Calculated properties

When the dissociation of PCl3 into PCl2 and Cl in the gas phase is calculated with B2GP-PLYP-D3(BJ)//ωB97X-D3(BJ) (remark: not checked against measurements), the bond dissociation energy (BDE) at 0 K is 3.18 eV.

When the gas-phase dissociation InMe(OAc) → InMe + OAc is calculated with B2GP-PLYP-D3(BJ)//ωB97X-D3(BJ) (remark: not checked against measurements), the bond dissociation energy (BDE) at 0 K is 2.85 eV.